## trigonal HfZrS₂Te₂ in P-3m1, +0.5% (0001) biaxial strain
rVV10 results
remark: without LO-TO splitting
top zone-centre optical mode: 292 cm⁻¹

## tetragonal Ti₂Ni₂Cu₂InAl in P-4m2
DFT (PBEsol) results
ΔHf: -0.40 eV per atom